{"compound": "Pt₂VMoSe₈", "space_group": "P2", "system": "nanosheet, 2 layers thick", "method": "r²SCAN+rVV10", "average nearest-neighbor distance [Å]": 2.462, "thickness t measured between outermost atomic centres [Å]": 9.562, "average interlayer spacing [Å]": 6.052}
{"compound": "MoTiSi", "space_group": "Pnma", "system": "(0 0 1) surface plane, 12.0 Å thick layer", "method": "r2SCAN", "average nearest-neighbor distance [Å]": 2.514, "extent of the slab's atomic coordinates along the surface normal [Å]": 10.37, "shortest interatomic distance d_min [Å]": 2.459}